Calculated properties

buckhornite (AuBiPb2Te2S3), after r2SCAN structural relaxation, unit cell with a < c < b / DFT (PBEsol) (remark: without dispersion, so weakly bound layers or chains may lie too far apart) / product ρλ of resistivity and mean free path (constant mean free path, along a) 50.2 ×10⁻¹⁶ Ω m² / product ρλ of resistivity and mean free path (constant mean free path, along b) 63.5 ×10⁻¹⁶ Ω m² / product ρλ of resistivity and mean free path (constant mean free path, along c) 17000 ×10⁻¹⁶ Ω m² / product ρλ of resistivity and mean free path (constant mean free path, from the conductivity's mean over directions) 84.0 ×10⁻¹⁶ Ω m²
polar o-phase (Pca21) HfO2 (011) film with 8 layers of metal ions and vacuum on both sides, c is the polar axis, 3 O exchanged for 2 N, 1× per 37 Å² on each surface / PBEsol on r2SCAN+rVV10 geometries (remark: not checked against measurements; includes the effect of the field from its faces' net charge) / excess energy per surface area (mean of both faces, relative to the crystal and free NH3 and H2O at 0 K) 3.424 J/m² / energy relative to the bulk monoclinic (P21/c) phase and free NH3 and H2O at 0 K 1052.1 meV per cation
the gas-phase reaction BiH2(OMe) → BiH3 + HCHO / CCSD(T)//PBE0-D3(BJ) (remark: not checked against measurements) / activation enthalpy at 298 K (one step) 217.5 kJ/mol
gaseous MeC≡CMe, name: 2-butyne / PBE0-D3(BJ)//ωB97X-D3(BJ) / vertical ionization energy 9.44 eV / adiabatic ionization energy 9.11 eV
P-4m2 phase of Si3Ge in which nitrogen substitutes for 12.5% of the germanium atoms (1.5×10²¹ dopants per cm³), ordered alloy, periodic array of neutral dopants, at the undoped r2SCAN lattice, site symmetry m, no spin-orbit coupling / r2SCAN meta-GGA (remark: not checked against measurements; another form is close in energy, and other methods may prefer it) / energy of the conduction valley at 0.33 of the way from Γ to Z relative to the band edge (undoped host) 0.189 eV
H-passivated Si(110), reaction Ga(CH3)3(g) + H* → Ga(CH3)2* + CH4(g) (exchange with a surface group; the two bonds swap partners) at a surface Si atom, simulation cell of area 1.25 nm² / transition-state theory on RPBE//r2SCAN+rVV10 (remark: not checked against measurements) / log10 of the rate of crossing the barrier in s⁻¹ (from the gas at 1 Torr, per free site, 400 °C) -12.9 / log10 of the rate of crossing the barrier in s⁻¹ (from the gas at 1 Torr, per free site, 600 °C) -9.8 / log10 of the rate of crossing the barrier in s⁻¹ (from the gas at 1 Torr, per free site, 800 °C) -7.8 / log10 of the rate of crossing the barrier in s⁻¹ (from the gas at 1 Torr, per free site, 1000 °C) -6.5
an O vacancy with added N near the interface of amorphous Al2O3 on amorphous InGaZn4O7, 1.9 Å into the amorphous Al2O3 from interface 1 / r2SCAN meta-GGA (remark: one site in one model; includes a wider rearrangement of the stack; the same calculation in HSE06 missed its lab check) / transition level above valence band of amorphous InGaZn4O7 (+4/0) 0.89 eV
free-standing (110) film of 7 cation layers cut from zinc blende (F-43m) ZnO, indexed with a = 4.5 Å, b = 4.5 Å, c = 4.5 Å, no adsorbates / r2SCAN+rVV10 (remark: not checked against measurements) / effective coordination number in cation layer 1 (counted from the surface, mean of both faces) 2.9 / effective coordination number in cation layer 2 (counted from the surface, mean of both faces) 4.0 / effective coordination number in cation layer 3 (counted from the surface, mean of both faces) 4.0 / effective coordination number in cation layer 4 (counted from the surface, mean of both faces) 4.0
single gas-phase pair of neutral Rh and Os atoms, lowest state found, referenced to the free atoms / scalar-relativistic r2SCAN (remark: not checked against measurements) / interaction energy (0.9 Å apart) 398.9 eV / interaction energy (1 Å apart) 238.0 eV
Gd–Ce co-doped polar o-phase Hf0.5Zr0.5O2 (Pca2_1) with Gd on 6.25% and Ce on 3.12% of cation sites, compensated by vacancies on 1.56% of O sites, zero stress, one Zr15Hf14Gd2CeO63 special quasirandom structure (SQS) / r2SCAN+rVV10 (remark: not checked against measurements) / Hill bulk modulus 211 GPa / Hill shear modulus 102 GPa
2H-AlN, Co_Al center, orientation-averaged, defect charge -1, spin moment 3 μB, concentration 1·10²⁰ cm⁻³, neglecting scattering by free electrons and holes / PBEsol (partly with r2SCAN force constants) + T-matrix and Boltzmann transport (remark: the same calculation in r2SCAN missed its lab check on dopants that give free carriers; the defect's scattering is probably a little low; leaves out scattering by the defect's spin or reorientation) / reduction of the lattice thermal conductivity at 300 K 52 % / added thermal resistivity at 300 K 3.5 m K/kW
Y substituting for Hf paired with an O vacancy at the 180° domain wall on (010) in polar orthorhombic (Pca2₁) HfO2, no sign change of the tetragonal order parameter at the wall, polar sheets in register, charge +1 defect at (x, y, z) = (0, 0, 0) and (0.25, -0.25, 0.25) of the nonpolar parent cell, 3-fold O site, one such defect every 53 Å² of wall / PBEsol on r2SCAN+rVV10 geometries (remark: not checked against measurements; the wall slides freely from some places; the wall is held partway through a step, so it depends on the defects' spacing; uncorrected for its images' field, which can attract the wall) / binding energy to the wall (positive if they attract) 0.441 eV